Crystal; Symmetry; Method; Remark; Energy of mixing from Ag and Pt in the Fm-3m structure [meV/atom]
AgPt; P4/mmm; DFT-LDA; doubtful: it includes the strain energy of another functional's geometry; 57.28